formula & space group & functional & remark & hole mass (harmonic mean over directions) [m_e] \\
\hline
Cd1 Mg7 S6 Se4 Zn2 & P1, No. 1 & TASK & - & 0.869 \\
Al2 In1 O6 Sc1 & R3, No. 146 & PBEsol & doubtful & 2.224 \\